DFT results

Calculations on cyclo[CCCH$_{2}$CHCCHCHCH$_{2}$](ads) + O(ads) → cyclo[CCCH$_{2}$CHCCCHCH$_{2}$](ads) + OH(ads) on Rh(211) with rev-vdW-DF2 yield a r(C···H) of the scissile bond in the transition structure of 1.41 angstrom, a d(H–O) at the transition state for the incipient bond of 1.37 angstrom, a magnitude of the imaginary frequency at the transition state in the rigid-slab approximation of 1644 cm^-1, a net Bader charge on the adsorbate in the activated complex of -1.23 e and a zero-point energy correction to the forward activation energy of -0.11 eV.
Calculations on H loss from adsorbed CH$_{2}$C to give CHC* and H* on β-Mo$_{2}$N(001) with Mo/N termination with rev-vdW-DF2 (remark: the program warned about an electronic state) yield a r(C···H) of the scissile bond in the transition structure of 1.72 angstrom, a magnitude of the imaginary frequency at the transition state in the rigid-slab approximation of 711 cm^-1, a net Bader charge on the adsorbate in the activated complex of -1.26 e and a zero-point energy correction to the forward activation energy of -0.14 eV.